Simulation summary

At the r²SCAN ΔSCF on r²SCAN+rVV10 geometries level, an F atom (in ClF, which has no bond to the surface; bonded to Cl) of reacted ClF3 (split into ClF2 (on Ti) and F (on Ti)) on TiN(111), with a full layer of NH in the places of the next N (coverage 1.08 per nm²) (remark: not checked against measurements; an idealized termination; other products may be lower) shows an initial-state part of the F 1s shift (relative to F bonded to Cl in gaseous ClF3, a mean over 3 such atoms, after adding the adsorbate-free surface's work function) of -2.83 eV. According to r²SCAN ΔSCF on r²SCAN+rVV10 geometries, an F atom (bonded to N; one of 3 alike) of intact adsorbed NF3 on hydroxyl-covered monoclinic HfO2(001) with a bridging OH density of 7.6 × 10¹⁴ cm⁻² (coverage 0.95 per nm²) (remark: not checked against measurements; at best metastable, as a reacted form is lower) has an initial-state contribution to the F 1s core-level shift relative to F bonded to N in gas-phase NF3 of 0.62 eV.